the MnP-type NiSi(010) / 7 C atoms per nm² / MnP-type NiSi(010) junction, listed from the bottom up, close-packed rows parallel by RPBE (remark: the same calculation in r2SCAN missed its lab check; an idealized interface; a lower structure may exist) => work of separation along the weakest cleavage plane 1.89 J m-2
WOI2* on W(110) by rev-vdW-DF2 (remark: some starts fell apart, so it may be short-lived) => ΔE_ZPE upon adsorption 0.02 eV, net Bader charge of the adsorbate -1.11 e, adsorbate-induced work function change, one adsorbate per 1.14 nm² -0.45 eV, highest-frequency harmonic mode of the adsorbate 689 cm^-1
3C-SiC, Ru_{C} center by DD-RSH-CAM => q_max (stable charge states) 2 e, lowest stable net charge 0.00 e
scandium-doped wurtzite GaN (41.7% of cation sites), unstressed, one Ga28Sc20N48 SQS, +P to −P along the lowest unconstrained path located, 48 f.u. switched by GGA-PBEsol (remark: not checked against measurements) => ferroelectric switching barrier 69.7 meV per formula unit
amorphous TiO2 surface with an OH density of 4.1 nm⁻², reaction [C5H7O2]* + HfCl4 → Cl* + [C5H7O2]HfCl3* at a full inhibitor layer of acetylacetone (enol) (bound by Hacac + OH* → C5H7O2* + H2O; 2.0 per nm²), in-plane cell area 1.46 nm² by HSE06-D3(BJ)//r²SCAN+rVV10 (remark: not checked against measurements; a higher saddle may lie on the way; one patch of a glass that a learned potential made) => ETS − E(separated reactants) -0.89 eV, activation barrier relative to the adsorbed state 1.28 eV
gas-phase bond fission of GaCl(NH2) yielding Ga(NH2) + Cl by PBE0-D3(BJ)//ωB97X-D3(BJ) (remark: not checked against measurements) => 0 K bond dissociation energy 2.52 eV
amorphous gallium-zinc oxide (1:2 Ga:Zn), O atom (bonded to 1 Ga and 3 Zn; 2.92 Å from the defect) at interstitial H (charge -1; as H on metal; nearest metals Zn at 1.6 Å, Zn at 1.6 Å, Zn at 2.6 Å, Zn at 2.8 Å and Zn at 3.5 Å) by r²SCAN (remark: such values missed their lab check; a learned potential made the glass; usually not the lowest form at this charge; includes a lasting rearrangement of the glass; the sign means little, as η is near 1) => oxygen-17 quadrupolar coupling C_Q -2.73 MHz, EFG asymmetry parameter η 1
amorphous In-Ga-Zn oxide (In:Ga:Zn = 2:1:1), In atom (neighbours O at 2.12, 2.16, 2.17 and 2.26 Å; nearest metal In at 3.16 Å; 1.87 Å from the defect) with the most spin in its sphere at an O vacancy (charge +1; the missing O was bonded to 2 In and 1 Ga; nearest metals In at 1.9 Å, Ga at 2.2 Å, In at 2.2 Å, Zn at 3.8 Å and In at 3.9 Å) by LAK on r²SCAN geometries (remark: not checked against measurements; a learned potential made the glass; the isotropic part lacks core polarization; this form is never the stable one in HSE06) => A_iso(¹¹⁵In) 3539 MHz, ¹¹⁵In A-tensor principal value (smallest by absolute value) 3435 MHz, ¹¹⁵In hyperfine coupling tensor principal component (intermediate in magnitude) 3440 MHz, largest-magnitude eigenvalue of the In-115 hyperfine matrix 3742 MHz
amorphous gallium-zinc oxide (5:1 Ga:Zn), Zn atom (neighbours O at 1.90, 1.96, 1.98 and 2.06 Å; nearest metal Zn at 3.00 Å; 2.45 Å from the defect) at an O vacancy holding two H (charge +1; as unbonded H and H on metal; the missing O was bonded to 3 Ga; nearest metals Ga at 1.7 Å, Ga at 2.1 Å, Ga at 2.5 Å, Ga at 3.0 Å and Ga at 3.4 Å) by HSE06 on r²SCAN geometries (remark: a learned potential made the glass; the isotropic part lacks core polarization; this form is never the stable one in HSE06) => A_iso(⁶⁷Zn) -14.3 MHz, smallest-magnitude principal value of the ⁶⁷Zn hyperfine tensor -13.2 MHz, ⁶⁷Zn hyperfine principal value (intermediate in magnitude) -14.6 MHz, zinc-67 principal hyperfine parameter A of largest magnitude -15.2 MHz
amorphous SiO2 with 4.1 OH per nm², Mo(CO)6 adsorbed on a full inhibitor layer of 1,3-dimethylimidazol-2-ylidene (bound by IMe + H* → C5H9N2*; 0.7 per nm²), 1.45 nm² cell, gas at 10 Pa by transition-state theory on r²SCAN+rVV10 (remark: not checked against measurements; one patch of a glass that a learned potential made; the slab has a lower form; with estimated vibrations) => log10 θ_mol,eq (fractional, non-reactive) at 250 °C -7.0
SiF3CH3(ads) → SiF2CH3(ads) + F(ads) on the Mo(110) surface by optB88-vdW//rev-vdW-DF2 (remark: the same calculation in rev-vdW-DF2 missed its lab check; DFT didn't follow the whole path) => Ea from the adsorbed reactant 0.38 eV, apparent activation energy relative to the gas-phase reactant -0.02 eV
uncovered monoclinic WO3 (001), ligand transfer O* + Hhfac → O-H* + hfac*, which hands hfac to a top W atom (originally bonded to 5 O), 1.08 nm² slab cell by HSE06-D3(BJ)//r²SCAN+rVV10 (remark: not checked against measurements) => E_ads of the reactant prior to reaction (more negative = stronger binding) -0.80 eV
monoclinic VCl2 (space group C2/m) by rev-vdW-DF2 (remark: not checked against measurements; open d shells are described poorly without a U) => ΔfH at T = 298 K, harmonic, referenced to V(s) + Cl2(g) at p(Cl2) = 1 bar -1.323 eV per atom
low-density a-InGaZnO4 (ρ = 5.24 g/cm³), O atom (bonded to 1 In, 1 Ga and 1 Zn at 1.85 to 2.09 Å), quenched structure 2, no defects by HSE06 on r²SCAN geometries (remark: such values missed their lab check; a learned potential made the glass) => oxygen-17 quadrupolar coupling C_Q -3.02 MHz
splitting of Al(CH3)2* into co-products Al(CH3)* and CH3* on the (10-15) face of ruthenium by r²SCAN+rVV10//rev-vdW-DF2 (remark: this method puts whole depositions too far uphill) => ΔE of reaction with adsorbates at infinite separation -0.41 eV
BCl3 adsorbed on fluorinated β-Ga2O3(010), with 2.9 terminal F and 8.7 bridging F per nm², coverage 0.73 per nm², intact by rev-vdW-DF2//r²SCAN+rVV10 (remark: not checked against measurements; the surface is metastable, as it has a lower form) => adsorption energy (negative if bound) -1.27 eV
amorphous indium-gallium oxide (3:1 In:Ga), O atom (bonded to 3 In; 3.08 Å from the defect) at an O vacancy holding one H (charge -1; as H on metal; the missing O was bonded to 1 In and 2 Ga; nearest metals Ga at 1.7 Å, Ga at 1.9 Å, In at 2.0 Å, In at 3.2 Å and Ga at 3.2 Å) by HSE06 on r²SCAN geometries (remark: such values missed their lab check; a learned potential made the glass; it may ionize in a larger cell; metals trap two of the electrons, and in HSE06 such forms are almost never as stable as charge +1) => oxygen-17 quadrupolar coupling C_Q 5.56 MHz
tetragonal YRu2P2 (space group I4/mmm), after r2SCAN structural relaxation by GGA-PBEsol => resistivity–mean free path product for transport along a, constant-λ approximation 19.5 ×10⁻¹⁶ Ω m², ρ₀λ product along c (constant mean free path approximation) 11.4 ×10⁻¹⁶ Ω m², ρ0λ from the directionally averaged conductivity in the constant-mean-free-path approximation 15.8 ×10⁻¹⁶ Ω m²
fragmentation Ta(NH2)(HF)F4(a) → Ta(NH2)F4(a) + HF(a) on (10-11)-oriented ε-TaN with nitrogen termination by rev-vdW-DF2 (remark: this method missed its lab check; the barrier may be far too high, as the path may not begin at the reactant's lowest pose; no saddle, as the path falls straight to the products; a reactant or product has no intact minimum) => Ea along the proposed path (from the adsorbed reactant) 0.93 eV
reaction Mo(N(CH3)2)4* + H* → Mo(N(CH3)2)3* + HN(CH3)2* on Si-terminated tetragonal MoSi2(112) by r²SCAN+rVV10//rev-vdW-DF2 (remark: the same calculation in rev-vdW-DF2 missed its lab check; the path may rise further; only an estimate, as no saddle converged) => Ea relative to separately adsorbed reactants 0.78 eV
[1-10] Σ3 asymmetric tilt GB of face-centered cubic Ag, boundary plane (771)/(113) by LAK + Landauer transport (remark: the same calculation in r2SCAN missed its lab check) => resistance–area product (RA) 0.0877 fΩ m², mean electron reflection probability for incidence from the (771) grain 9.00 %, mean electron reflection probability for incidence from the (113) grain 5.46 %, conductance per area from the Landauer formula 0.8248 ×10¹⁵ S/m²
bare β-Si3N4(0001), C atom (in C2H5; bonded to 3 H and C) of reacted ZnEt2 (split into C2H5Zn (on N and Si) and C2H5 (on Si)), coverage 0.67 per nm² by PBEsol ΔSCF on r²SCAN+rVV10 geometries (remark: its lab check passed, but had no case like this; the surface is metastable, as it has a lower form; other products may be lower) => C 1s XPS binding energy referred to the vacuum level of the surface before adsorption and calibrated to a single measured peak 289.80 eV
the gas-phase ion-pair formation e⁻ + VCp2 → VCp⁺ + Cp⁻ + e⁻ by ωB97M-V//ωB97X-D3(BJ) (remark: not checked against measurements) => minimum energy thermochemically required for the reaction at 0 K 8.88 eV
cubic NiSi2 (space group Fm-3m), freestanding NW (wire axis ∥ [110], D = 0.47 nm), 5 atoms per unit cell, composition Ni2Si3 by PBEsol on rescaled r²SCAN geometries (remark: its moments gain little, and may vanish with more k-points) => electronic density of states at the Fermi energy, N(EF) 0.891 states/(eV atom)
bare Cu(111) surface relative to amorphous TiO2 with 4.1 OH nm⁻², initial uptake of HfCl4 after the inhibitor (dimethylamino)trimethylsilane (100 Pa; a layer with a one-molecule gap in each cell wherever it stays), partial pressure of the precursor: 10 Pa by transition-state theory on rev-vdW-DF2//r²SCAN+rVV10 (no better than guessing on published processes) (remark: this method missed its lab check on sticking probabilities; first steps on ideal surfaces, not a film's selectivity; one patch of a glass that a learned potential made; the limits are for a further step that takes 1 s or no time; this approach missed its lab check on selectivity) => log10 uptake-rate ratio, Cu(111) over TiO2, at 150 °C (lower bound) -8.8, log10 uptake-rate ratio, Cu(111) over TiO2, at 250 °C (lower bound) -9.9, log10 uptake-rate ratio, Cu(111) over TiO2, at 350 °C (lower bound) -10.2, upper limit of log10(R_Cu(111)/R_TiO2) for uptake at 150 °C 0.0, upper limit of log10(R_Cu(111)/R_TiO2) for uptake at 250 °C 0.3, upper limit of log10(R_Cu(111)/R_TiO2) for uptake at 350 °C 0.8
bare NiAl (110) substrate, Br atom (bonded to Ti, and to Al of the surface; one of 4 alike) of intact adsorbed TiBr4, surface coverage 1.08 nm⁻² by PBEsol ΔSCF on r²SCAN+rVV10 geometries (remark: not checked against measurements) => ΔBE(Br 3d5/2) vs. Br bonded to Ti in TiBr4(g) (adsorbate-free surface work function Φ added) -2.21 eV
amorphous HfO2 surface with an OH density of 6.7 nm⁻², reaction O-H* + HfCp2Cl2 → O-Hf(C5H5)Cl2* + CpH (HfCp2Cl2 = dichlorobis(cyclopentadienyl)hafnium) at a full inhibitor layer of acetylacetone (enol) (bound by Hacac + OH* → C5H7O2* + H2O; 3.3 per nm²), less one molecule per cell,, in-plane cell area 1.19 nm² by HSE06-D3(BJ)//r²SCAN+rVV10 (remark: not checked against measurements; one patch of a glass that a learned potential made) => reaction energy before product desorption, relative to the separated reactants 0.62 eV, reaction energy to the fully separated products, referenced to the separated reactants 0.24 eV
InGaZnO4 (R3m) with Sc on 25% of the Zn sites (3.1×10²¹ cm⁻³), crystal with Ga and Zn in separate layers, periodic array of neutral dopants, at the undoped r2SCAN lattice, no spin-orbit coupling by LAK on r²SCAN geometries (remark: not checked against measurements) => doped-to-undoped band velocity ratio at the Fermi surface, corrected for supercell band folding 1, band-unfolding weight on the Fermi surface 97 %, Sc-derived fraction of the band at the Fermi level EF 1.4 %, Fermi-surface band character from the original atom on the dopant site, before substitution 2.0 %
the reaction Ru(acac)2* → Ru(acac)* + acac* on Al-terminated RuAl(100), acac: acetylacetonate by harmonic transition-state theory on optB88-vdW//rev-vdW-DF2 (remark: the same calculation in rev-vdW-DF2 missed its lab check on barriers) => log10 of the rate constant of the forward reaction in s⁻¹ at 200 °C 4.1, log10 of the rate constant of the forward reaction in s⁻¹ at 300 °C 5.7, log10 of the rate constant of the forward reaction in s⁻¹ at 400 °C 6.9, log10 of the reverse rate constant in s⁻¹ at 300 °C, per site at unit coverages 8.8
gadolinium-doped wurtzite AlN (16.7% of cation sites), film orientation (0001), biaxial strain 0%, one Al40Gd8N48 SQS, switching path: uniform, via layered hexagonal by r²SCAN+rVV10 (remark: 4f levels left out) => volume per cation site at the transition state 21.48 Å³, c/a (TS) 1.476, theoretical band gap (at the transition state) 2.47 eV
Pca2₁ HfO2 with 6.25% Si on the cation sites, coherent with the (001) plane of the polar phase at 0% biaxial strain, in its own most stable orientation, one SQS supercell (Hf30Si2O64) by r²SCAN+rVV10 => average AIM (Bader) charge of Si 3.30 e, average AIM (Bader) charge of Hf 2.73 e, average AIM (Bader) charge of O -1.38 e
anatase TiO2 with 2 Si for Ti in 8 formula units, one quasi-random cell, stress-free, space group C2/m by r²SCAN+rVV10 (remark: not checked against measurements) => lattice constant along the shortest axis 3.697 Å, middle lattice parameter 3.697 Å, longest lattice parameter 9.302 Å, cell volume divided by the number of formula units 31.78 Å³, greatest distance of any atom from its ideal site 0.23 Å